DFT results

Within r²SCAN+rVV10, triclinic C22H42N4NiO6 in P-1 is found to have a nickel site moment of 1.60 μB. Within r2SCAN, trigonal Cs3RbOs2O8 in P-3m1 is found to have a m_e* of 15.00 m₀.